Calculated properties

- *CH₂NH₂ → *CH₂NH + *H on the Al/Ru-terminated RuAl(110) facet: harmonic transition-state theory on optB88-vdW//rev-vdW-DF2 (remark: the same calculation in rev-vdW-DF2 missed its lab check on barriers) log₁₀ of the forward rate constant k_f (s⁻¹) at 200 °C 4.5, log₁₀ of the forward rate constant k_f (s⁻¹) at 300 °C 6.1, log₁₀ of the forward rate constant k_f (s⁻¹) at 400 °C 7.2, log10 of the reverse rate constant in s⁻¹ at 300 °C, per site at unit coverages 1.7
- (2×1)-reconstructed Si(100) surface with each dimer atom capped by a single Cl, etch step (*Si)2(*SiCl)Si• + Cl2(g) → (*Si)2(*SiCl)SiCl + Cl(g) (the dangling bond taking Cl from Cl2), 1.18 nm² cell: rev-vdW-DF2//r2SCAN+rVV10 (remark: r2SCAN+rVV10 missed its lab check on barriers; a higher saddle may lie on the way; a state is metallic, and so sensitive to the k-mesh; semilocal DFT tends to lower or remove radicals' barriers; the by-product is still bonded) backward barrier from the surface-bound products 2.50 eV, overall E_a (max. rise from any state to a later one, incl. desorption) 1.38 eV
- atomic O adlayer on the Co/Si-terminated CoSi(100) surface, 5.1 O atoms/nm²: rev-vdW-DF2 (remark: this method missed its lab check on pure metals; the clean slab may be magnetic) layer adsorption energy per O atom, referenced to H₂O(g) minus H₂(g), exothermic negative -0.34 eV
- HfO₂ (hafnium(IV) oxide) in Pca2₁, point defect Oᵢ, net spin 0 μB at charge +2 and 1 μB at charge +1, in a metastable form at charge +2: r²SCAN (remark: one charge is never the lowest (negative U); one charge would lose its carrier to a band; from an extrapolated curve; such values missed their lab check) relaxation energy in charge state +2, from the equilibrium geometry of charge state +1 1.00 eV
- a-InGaZnO (In:Ga:Zn = 1:2:1), Zn atom (bonded to 4 O at 1.97 to 2.07 Å), defect-free, quenched sample 5: HSE06 on r2SCAN geometries (remark: such values missed their lab check; a learned potential made the glass) zinc-67 quadrupolar coupling C_Q 17.0 MHz
- the reaction Al(CH3)3Cl* + NiCl* → Al(CH3)2Cl* + Ni(CH3)Cl* on Al-terminated NiAl(100): harmonic transition-state theory on optB88-vdW//rev-vdW-DF2 (remark: the same calculation in rev-vdW-DF2 missed its lab check on barriers; a bond is so stretched that an adsorbate may be little more than its pieces; the saddle has no imaginary mode on a rigid slab; close to its periodic image, so may depend on the cell's size) log₁₀(k_1/s⁻¹), forward step, per site with θ = 1 for each adsorbed reactant, T = 200 °C 6.3, log₁₀(k_1/s⁻¹), forward step, per site with θ = 1 for each adsorbed reactant, T = 300 °C 7.5, log₁₀(k_1/s⁻¹), forward step, per site with θ = 1 for each adsorbed reactant, T = 400 °C 8.3
- elementary step H₂* → 2H* on Ir(211) in the presence of 2.2 acac* per nm², 1.82 nm² cell, acac: acetylacetonate: RPBE//rev-vdW-DF2 (remark: the saddle is mainly another motion than the bond's breaking) reverse activation barrier from the separately adsorbed products 0.96 eV, transition-state energy relative to the gas-phase reactant 0.37 eV
- amorphous In-Ga-Zn oxide (In:Ga:Zn = 3:2:1), In atom (with a share of the trapped electrons; neighbours O at 2.17, 2.19, 2.26, 2.29 and 2.35 Å; nearest metal In at 2.95 Å; 2.68 Å from the defect) at interstitial H (charge -1; as a hydroxyl; nearest metals Ga at 2.4 Å, Ga at 2.5 Å, Zn at 2.5 Å, In at 2.7 Å and In at 2.7 Å): HSE06 ΔSCF on r2SCAN geometries (remark: not checked against measurements; a learned potential made the glass; it may ionize in a larger cell; metals trap two of the electrons, and in HSE06 such forms are almost never as stable as charge +1; without the cell's charged background, about 0.2 eV higher per unit of positive charge) In 3d core-level shift (CLS) from the mean In binding energy in the pristine film -0.47 eV